DFT results

* TiMoN2 in P-3m1, (10-10) surface, 4.9 Å film: LDA (remark: doubtful: it includes the strain energy of another functional's geometry) surface energy 2.48 J/m2
* CdSbSe3, neutral Sb vacancy in a sheet, 30-atom cell: PBEsol work function 5.78 eV